Calculated properties

Within PBEsol+SOC, the (100) facet of Fe3Ni2 intermetallic (Pmna) (4.0 Å slab) is found to have a magnetic moment of 1.93 μB/atom.

Within LDA, the (100) facet of SrSeO3 (Pnma) (18.7 Å slab) is found to have an electron affinity of 2.10 eV.